According to rev-vdW-DF2, the band of the O-H stretch of OH bonded to three Zn (3 modes per cell) at the reacting site before the step O-H* + MoO2Cl2 → O-MoO2Cl* + HCl on hydroxylated wurtzite ZnO(0001) slab carrying 5.6 bridging OH groups per square nanometer (1.1 nm² cell) (remark: such values missed their lab check in r2SCAN+rVV10; the slab has an unscreened polarization field) has an intensity-weighted average harmonic wavenumber of 3668 1/cm.

According to RPBE at r2SCAN's lattice, interstitial H next to interstitial H in monoclinic ZrO2 [P21/c] (charge 0, C1 symmetry, local vibrational mode: the 2nd highest of 4, a rattling of H2 mixed with its rotation, which is far from harmonic) has a harmonic wavenumber ν̃ of 1186 1/cm.

At the PBEsol at r2SCAN's lattice level, B on Si's site next to C on Si's site in beta-Si3N4 [P63/m] (charge +1, Cs symmetry, local vibrational mode: the 2nd highest of 4 found about its light atoms) (remark: further local modes may be missing) shows a harmonic wavenumber ν̃ of 1232 1/cm.

According to PBEsol at r2SCAN's lattice, the (C_Si + H_i) complex in 4H-SiC (4H polytype, charge 0, Cs symmetry, local vibrational mode: the highest of 5, mainly a stretch of C-H) (remark: rough, as the stretch pulls hard on its neighbours) has a harmonic wavenumber ν̃ of 2670 1/cm.

At the DFT-r2SCAN level, the (B_Si + C_i) complex in diamond cubic Si [Fd-3m] (charge 0, C2v symmetry, local vibrational mode: the 3rd highest of 4, an asymmetric Si-B-Si stretch) shows a harmonic wavenumber ν̃ of 679 1/cm, a harmonic mode frequency ω (64-site supercell, Brillouin zone sampled at one point) of 670 1/cm and a harmonic local-mode frequency with boron-10 substituted for the defect's boron-11 atom of 705 1/cm.

According to ωB97X-D3(BJ), gaseous SiH(SH)⁻ (doublet, anion of: hydrido(sulfanyl)silicon) has an ω_1 (harmonic, 6 modes in ascending order) of 308 1/cm, an ω_2 (harmonic, 6 modes in ascending order) of 403 1/cm, an ω_3 (harmonic, 6 modes in ascending order) of 585 1/cm, an ω_4 (harmonic, 6 modes in ascending order) of 855 1/cm, an ω_5 (harmonic, 6 modes in ascending order) of 1944 1/cm and an ω_6 (harmonic, 6 modes in ascending order) of 2740 1/cm.

At the rev-vdW-DF2 level, the band of the bend of OH bonded to Ge (the higher in wavenumber of 2 such; one mode per cell) at the reacting site after the step O-H* + HfCl4 → O-HfCl3* + HCl on Ge(100)-(2×1), with one OH and one H on each dimer, and every OH on the same side of the row (1.3 nm² cell) (remark: the product may have lower forms) shows a band position (harmonic approximation) of 990 1/cm.

According to DFT-r2SCAN, the (Al_Ga + N_i) complex in wurtzite GaN [P63mc] (charge -1, C1 symmetry, local vibrational mode: the 4th highest of 8, mostly of atoms other than the defect's N and Al) (remark: may lie within the host's longitudinal optical band) has a harmonic wavenumber ν̃ of 758 1/cm.

According to DFT-PBEsol, the band of the O-H stretch of hydrogen-bonded OH bonded to three Al (5 modes per cell) on hydroxylated α-Al2O3(1-102), with 4.1 terminal OH and 4.1 bridging OH per nm² (1.2 nm² cell) (remark: such values missed their lab check in r2SCAN+rVV10) has an intensity-weighted average harmonic wavenumber of 2370 1/cm.

According to ωB97X-D3(BJ), gaseous AlO2⁺ (singlet, rearranged, cation of: aluminium dioxide) (remark: a ground state's spin is unsure) has an ω_1 (harmonic, 3 modes in ascending order) of 551 1/cm, an ω_2 (harmonic, 3 modes in ascending order) of 727 1/cm and an ω_3 (harmonic, 3 modes in ascending order) of 1203 1/cm.

At the r2SCAN+rVV10 level, the band of the C-H stretch of CH3 bonded to N (the higher in wavenumber of 2 such; 2 modes per cell) at the reacting site before the step NMe2* + H* → HNMe2 (earlier: HNMe2 dissociates at a bond to H) on bare ruthenium (0001) substrate (1.0 nm² cell) (remark: such values missed their lab check in r2SCAN+rVV10) shows an intensity-weighted average harmonic wavenumber of 2981 1/cm, an anharmonicity-corrected wavenumber (Morse model) of 2836 1/cm and a harmonic wavenumber with deuterium substituted for hydrogen of 2178 1/cm.

At the HSE06 at r2SCAN's lattice level, N_i in c-In2O3 (charge +3, C2 symmetry, local vibrational mode: the 3rd highest of 3) (remark: its lab check passed, but had no case like this) shows a harmonic wavenumber ν̃ of 904 1/cm.

At the r2SCAN+rVV10 level, the band of the C-H stretch of CH2 bonded to C and N (the lower in wavenumber of 2 such; 5 modes per cell) at the reacting site after the step N-H* + Hf(NEtMe)4 → N-Hf(NEtMe)3* + HNEtMe on (101)-oriented alpha-cristobalite SiO2 with 4.9 surface NH2 sites per nm² (1.6 nm² cell) (remark: such values missed their lab check in r2SCAN+rVV10; one of several forms of this termination; the product may have lower forms) shows an intensity-weighted average harmonic wavenumber of 2919 1/cm, an anharmonicity-corrected wavenumber (Morse model) of 2779 1/cm and a harmonic wavenumber with deuterium substituted for hydrogen of 2140 1/cm.

According to rev-vdW-DF2, the band of the bend of OH bonded to Si (the highest in wavenumber of 3 such; 2 modes per cell) on a-Si2N2O with 1.7 NH2, 3.4 OH and 3.4 NH surface sites per nm² (1.2 nm² cell) (remark: such values missed their lab check in r2SCAN+rVV10; one small patch, and a learned potential made the glass) has an intensity-weighted average harmonic wavenumber of 1000 1/cm.

According to ωB97X-D3(BJ), gaseous GaClBr (name: bromochlorogallium) has an ω_1 (harmonic, 3 modes in ascending order) of 101 1/cm, an ω_2 (harmonic, 3 modes in ascending order) of 292 1/cm and an ω_3 (harmonic, 3 modes in ascending order) of 414 1/cm.

At the DFT-HSE06 level, the (N_B + H_i) complex in h-BN [P63/mmc] (at the measured lattice, charge +1, C3v symmetry, local vibrational mode: the only one, mainly a stretch of N-H) shows a harmonic wavenumber ν̃ of 2990 1/cm.

According to HSE06 at r2SCAN's lattice, the (C_O + W_Hf) complex in monoclinic HfO2 [P21/c] (charge -2, at a 4-fold site of O, C1 symmetry, local vibrational mode: the only one) (remark: its lab check passed, but had no case like this; may lie within the host's longitudinal optical band) has a harmonic wavenumber ν̃ of 865 1/cm.

At the RPBE at r2SCAN's lattice level, the (C_O + C_O) complex in β-Ga2O3 (charge -1, at a 3-fold site of O, Ci but nearly C2h symmetry, local vibrational mode: the only one, mainly a stretch of C-C) (remark: its lab check passed, but had no case like this) shows a harmonic wavenumber ν̃ of 1120 1/cm.

At the RPBE at r2SCAN's lattice level, Si on Ga's site next to interstitial H in zinc-blende GaAs [F-43m] (charge 0, C3v symmetry, local vibrational mode: the 2nd highest of 3, a bend or wag of H across its bond to Si, 2-fold degenerate) shows a harmonic mode frequency ω (64-site supercell, Brillouin zone sampled at one point) of 862 1/cm.

At the ωB97X-D3(BJ) level, gaseous CoF3 (name: cobalt trifluoride) shows an ω_1 (harmonic, 6 modes in ascending order) of 156 1/cm, an ω_2 (harmonic, 6 modes in ascending order) of 160 1/cm, an ω_3 (harmonic, 6 modes in ascending order) of 162 1/cm, an ω_4 (harmonic, 6 modes in ascending order) of 669 1/cm, an ω_5 (harmonic, 6 modes in ascending order) of 741 1/cm and an ω_6 (harmonic, 6 modes in ascending order) of 742 1/cm.

At the HSE06 at r2SCAN's lattice level, F on O's site next to N on O's site in cubic Y2O3 [Ia-3] (charge 0, C1 symmetry, local vibrational mode: the only one) (remark: its lab check passed, but had no case like this; may lie within the host's longitudinal optical band) shows a harmonic wavenumber ν̃ of 652 1/cm.

At the DFT-HSE06 level, P on Se's site next to a vacancy of Se in 2H-WSe2 [P63/mmc] (2H polytype, at the measured lattice, charge 0, C3v symmetry, local vibrational mode: the highest of 2) shows a harmonic wavenumber ν̃ of 401 1/cm.

According to PBEsol at r2SCAN's lattice, the (C_O + H_i) complex in ordered Hf0.5Zr0.5O2 [Pc] (polar orthorhombic phase, Hf and Zr in alternate (001) planes, charge -3, at a 4-fold site of O, C1 symmetry, local vibrational mode: the 2nd highest of 4) (remark: the structure may be metastable in r2SCAN) has a harmonic wavenumber ν̃ of 1234 1/cm.

According to ωB97X-D3(BJ), gaseous CFClI⁺ (singlet, cation of: chlorofluoroiodomethyl radical) has an ω_1 (harmonic, 6 modes in ascending order) of 231 1/cm, an ω_2 (harmonic, 6 modes in ascending order) of 343 1/cm, an ω_3 (harmonic, 6 modes in ascending order) of 523 1/cm, an ω_4 (harmonic, 6 modes in ascending order) of 558 1/cm, an ω_5 (harmonic, 6 modes in ascending order) of 1074 1/cm and an ω_6 (harmonic, 6 modes in ascending order) of 1366 1/cm.